monoclinic Ga2O3, gallium-site iron next to gallium-site indium, charge 0, spin 5/2, on the Ga site with 6 O at a mean 2.00 Å and the Ga site with 6 O at a mean 2.00 Å, about C1 symmetry by PBEsol on HSE06 geometries → net unpaired spin on all iron atoms combined 4.05 electrons, net unpaired spin on all gallium atoms combined 0.06 electrons, net unpaired spin on all indium atoms combined 0.01 electrons, net unpaired spin on all oxygen atoms combined 0.88 electrons
bare Cu2O(111), surface O atom (bonded to 3 Cu, and to Si of the adsorbate; 0.1 Å above the adsorbate-free surface's top heavy atom) beside reacted Si(nPr)Cl3 (split into C3H7Cl2Si (on Cu and O) and Cl (on Cu)), coverage 0.81 per nm² by r²SCAN+rVV10 (remark: another termination may be more stable; the surface is metastable, as it has a lower form; includes a rearrangement of the slab; other products may be lower) → d_min(O–Cu) 1.94 Å, longest O–Cu bond length 2.01 Å, d(O–Si_ads) 1.62 Å
Si2H6(ads) on Ir(211) with an initial acetylacetonate coverage of 1.6 per nm², 1.82 nm² cell, acac: acetylacetonate by r²SCAN+rVV10//rev-vdW-DF2 (remark: the same calculation in rev-vdW-DF2 missed its lab check on clean surfaces; it may split as it lands; the layer has a lower arrangement that the search missed) → E_ads (negative if bound) -0.58 eV
Si3H8* → SiH3SiH2SiH2* + H* on Co/Si-terminated CoSi(100) with 1.9 EtCp/nm² preadsorbed, 1.56 nm² cell by rev-vdW-DF2 (remark: not checked against measurements; it may split as it lands) → Δ_rE for separately adsorbed species -0.59 eV
amorphous InGaZnO_x (In/Ga/Zn molar ratio 10/1/1), O atom (bonded to 2 In and 1 Zn; to 3 In and 1 Zn without the defect; 3.85 Å from the defect) at an O vacancy (charge 0; the missing O was bonded to 3 In; nearest metals In at 2.1 Å, In at 2.2 Å, In at 2.8 Å, In at 3.6 Å and In at 3.6 Å) by HSE06 on r²SCAN geometries (remark: such values missed their lab check; a learned potential made the glass; it may ionize in a larger cell; includes a lasting rearrangement of the glass) → C_Q(¹⁷O) 4.43 MHz
extra H atom at an interstitial site near the amorphous HfO2/amorphous Al2O3 interface, 1.9 Å into the amorphous Al2O3 from interface 1, bonded to 1 O at charge +1, bonded to 2 Al at charge -1 by DFT-HSE06 (remark: one site in one model) → total spin magnetisation in charge state -1 0.00 Bohr magnetons, shortest bond length of the H atom, to Al, charge state -1 1.621 Å, IAO atomic charge of H for the defect in charge state -1 -0.23 e
N1 Ti1 (Fm-3m, cubic), beryllium in an interstitial position by RPBE on r²SCAN geometries (remark: not checked against measurements) → solution energy of Be relative to bulk Be 3.65 eV
Al(CH3)2Cp adsorbed on Al-terminated NiAl(100) by rev-vdW-DF2 (remark: an adsorbate's ring lies on the surface, and has nearly left its metal) → shortest Al-Al bond length at the adsorbate/surface interface 2.68 Å, nearest surface Al distance from adsorbate C 2.03 Å, d_max(Al-C) within the adsorbate 2.35 Å, largest C-C bond length inside the adsorbate 1.57 Å